Calculations on anatase TiO2 with 1 Ca for Ti and 1 O vacancy in 16 formula units (lowest arrangement found, stress-free, space group Pm, the ideal anatase cell's axes a ≤ b, single domain at 0 K and fixed strain) with DFT-LDA (remark: the same calculation in r2SCAN+rVV10 missed its lab check; functionals give different space groups; the cell is polar, so this may be a frozen ferroelectric's response) yield a relative permittivity εr in the a direction from the D–E chord between ±1 MV/cm of 44.3, a change in a-axis polarization from 0 to 1 MV/cm for the field polarity with the smaller response of 3.82 μC cm⁻², a stored energy density at 1 MV/cm along a (stiffer field polarity) of 1.90 J/cm³, an induced polarization P_ind (1 MV/cm, E ∥ a, softer sense) of 3.85 μC cm⁻² and an ESD at 1 MV/cm along a (softer bias polarity) of 1.92 J/cm³. Calculations on rutile-phase SnO2 (stress-free, space group P42/mnm, the ideal rutile cell's axes a ≤ b, single domain at 0 K and fixed strain) with r²SCAN+rVV10 with PBEsol's Born charges and ε∞ (remark: this method missed its lab check) yield a large-signal εr (E ∥ b, ±1 MV/cm) of 12.3, a ΔPb from 0 to 1 MV/cm (E ∥ b) of 1.00 μC cm⁻² and an ESD at 1 MV/cm along b of 0.50 J/cm³. Calculations on perovskite BaTiO3 with 7 Zr for Ti in 8 formula units (one quasi-random cell, stress-free, space group R-3, pseudocubic axes a ≤ b ≤ c, single domain at 0 K and fixed strain) with DFT-LDA (remark: not checked against measurements; functionals disagree on whether it's polar) yield a relative permittivity εr in the a direction from the D–E chord between ±1 MV/cm of 93.2, an electric-field-induced polarisation in the a direction at 1 MV/cm of 8.16 μC cm⁻² and an energy storage density (ESD) for a field of 1 MV/cm parallel to a of 3.20 J/cm³. With DFT (PBEsol), we obtain for SrTiO3 with the perovskite structure ((111) film at -1% biaxial strain, space group P1, pseudocubic axes a ≤ b ≤ c, single domain at 0 K and fixed strain) (remark: the same calculation in r2SCAN+rVV10 missed its lab check; functionals disagree on whether it's polar; the soft mode is very sensitive to the pseudopotentials; seems to include a switch that may be irreversible; the cell is polar, so this may be a frozen ferroelectric's response; its symmetry isn't settled; omits the quantum motion that keeps real SrTiO3 non-polar) a secant permittivity along the film normal between ±1 MV/cm of 282, an out-of-plane induced polarization at 1 MV/cm (stiffer sense) of 17.49 μC cm⁻² and an ESD (1 MV/cm, field normal to film, stiffer sense) of 6.13 J/cm³. Calculations on anatase TiO2 with 1 La for Ti and 1 interstitial Li in 8 formula units (lowest arrangement found, stress-free, space group P1, the ideal anatase cell's axes a ≤ b, single domain at 0 K and fixed strain) with DFT-LDA (remark: the same calculation in r2SCAN+rVV10 missed its lab check; the cell is polar, so this may be a frozen ferroelectric's response) yield a large-signal εr (E ∥ b, ±1 MV/cm) of 54.1, an induced polarization ΔPb at 1 MV/cm (E ∥ b, polarity with the weaker response) of 4.35 μC cm⁻², a volumetric capacitive energy density at 1 MV cm⁻¹ along b, for the field sign giving the smaller induced polarization of 2.14 J/cm³, an induced dipole moment per unit volume at 1 MV/cm along the dielectrically softer sense of b of 5.04 μC cm⁻² and a stored energy density U under an electric field of 1 MV/cm in the more polarizable sense along b of 2.65 J/cm³. With DFT (PBEsol), we obtain for perovskite SrTiO3:Zr (1 Zr_Ti per 4 f.u.) ((001) epilayer lattice-locked to SrMoO3, P1 symmetry, pseudocubic axes ordered a ≤ b, one domain, strain held constant at 0 K) (remark: the same calculation in r2SCAN+rVV10 missed its lab check; for one orientation of the dopants; the cell is polar, so this may be a frozen ferroelectric's response; omits the quantum motion that keeps real SrTiO3 non-polar) a secant permittivity along the film normal between ±1 MV/cm of 52.0, an out-of-plane induced polarization at 1 MV/cm (stiffer sense) of 4.11 μC cm⁻² and an ESD (1 MV/cm, field normal to film, stiffer sense) of 2.00 J/cm³. With r²SCAN+rVV10 with PBEsol's Born charges and ε∞, we obtain for La-substituted rutile TiO2 (8-f.u. supercell, 2 La_Ti, 1 oxygen vacancy) (lowest-energy config. found, film: (001), biaxial strain: -2%, SG P1, axes: ideal rutile with a ≤ b, single domain, const. strain, T = 0 K) (remark: this method missed its lab check; the rutile cell is partly reconstructed; undoped rutile TiO2 comes out much too soft) a secant permittivity along the film normal between ±1 MV/cm of 25.7, a change in out-of-plane polarization from 0 to 1 MV/cm of 2.19 μC cm⁻² and an electrostatic energy density stored at 1 MV/cm along the film normal of 1.09 J/cm³. With r²SCAN+rVV10 with PBEsol's Born charges and ε∞, we obtain for a superlattice of alternating rutile TiO2 and ZrO2 layers in the (100) orientation (3 and 3 cation planes in turn, stress-free, space group P2, the ideal rutile cell's axes, single domain at 0 K and fixed strain) (remark: this method missed its lab check; the cell is polar, so this may be a frozen ferroelectric's response; undoped rutile TiO2 comes out much too soft) a secant permittivity along the layer normal between ±1 MV/cm of 44.1, an induced polarization P_ind (1 MV/cm, E ⊥ layers) of 3.81 μC cm⁻² and a dielectric energy density under a field of 1 MV/cm applied normal to the layers of 1.90 J/cm³. Calculations on Ruddlesden-Popper-type Sr4Ti3O10 ((001) film at -0.5% biaxial strain, space group Cmce, the ideal Ruddlesden-Popper cell's axes a ≤ b, single domain at 0 K and fixed strain) with DFT (PBEsol) (remark: the same calculation in r2SCAN+rVV10 missed its lab check) yield a secant permittivity along the film normal between ±1 MV/cm of 42.3, a change in out-of-plane polarization from 0 to 1 MV/cm of 3.66 μC cm⁻² and an electrostatic energy density stored at 1 MV/cm along the film normal of 1.83 J/cm³. With DFT-LDA, we obtain for perovskite CaTiO3 with 5 Hf for Ti in 8 formula units (one quasi-random cell, stress-free, space group P1, pseudocubic axes a ≤ b ≤ c, single domain at 0 K and fixed strain) (remark: not checked against measurements; the cell is polar, so this may be a frozen ferroelectric's response; r2SCAN+rVV10 overestimates undoped CaTiO3's permittivity) a relative permittivity εr in the a direction from the D–E chord between ±1 MV/cm of 46.2, a change in a-axis polarization from 0 to 1 MV/cm for the field polarity with the smaller response of 3.81 μC cm⁻², a stored energy density at 1 MV/cm along a (stiffer field polarity) of 1.88 J/cm³, an induced polarization P_ind (1 MV/cm, E ∥ a, softer sense) of 4.20 μC cm⁻² and an ESD at 1 MV/cm along a (softer bias polarity) of 2.16 J/cm³. With DFT (PBEsol), we obtain for perovskite BaTiO3 with 1 Ge for Ti in 8 formula units (stress-free, space group R3m, pseudocubic axes a ≤ b ≤ c, single domain at 0 K and fixed strain) (remark: the same calculation in r2SCAN+rVV10 missed its lab check; seems to include a switch that may be irreversible; the cell is polar, so this may be a frozen ferroelectric's response) a ΔD/(ε0 ΔE) along c between E = ±1 MV/cm of 239, a field-induced polarization at 1 MV/cm along c (stiffer field polarity) of 5.22 μC cm⁻², an electrostatic energy density stored under a c-axis field of 1 MV/cm in the stiffer sense of 2.44 J/cm³, a field-induced polarization at 1 MV/cm along c (softer field polarity) of 36.84 μC cm⁻² and a capacitive energy density at a c-axis field of 1 MV/cm (dielectrically softer polarity) of 3.52 J/cm³. Calculations on (Al, Li) co-doped rutile TiO2 (2 Ti-site Al and 2 interstitial Li in 8 f.u.) (most stable of the configurations considered, sp. gr. C2, a ≤ b (ideal rutile axes), single domain at 0 K, cell fixed at its stress-free shape and volume) with DFT (PBEsol) (remark: the same calculation in r2SCAN+rVV10 missed its lab check; undoped rutile TiO2 comes out much too soft) yield a ΔD/(ε0 ΔE) along c between E = ±1 MV/cm of 55.0, a field-induced polarization at 1 MV/cm along c (stiffer field polarity) of 4.74 μC cm⁻², an electrostatic energy density stored under a c-axis field of 1 MV/cm in the stiffer sense of 2.35 J/cm³, a field-induced polarization at 1 MV/cm along c (softer field polarity) of 4.83 μC cm⁻² and a capacitive energy density at a c-axis field of 1 MV/cm (dielectrically softer polarity) of 2.40 J/cm³.